First-principles data

Crystal, Symmetry, Method, Maximum longitudinal piezoelectric coefficient e_33* [C/m2], Highest longitudinal piezoelectric charge constant d [pC/N], Maximum shear piezoelectric charge constant [pC/N], Absolute value of the hydrostatic piezoelectric charge coefficient [pC/N], Highest longitudinal piezoelectric coefficient g [mV m/N], Maximum k_t² [%]
MgS, P63mc, DFT (r2SCAN), 0.43, 7.2, 10.3, 0.3, 117, 3.2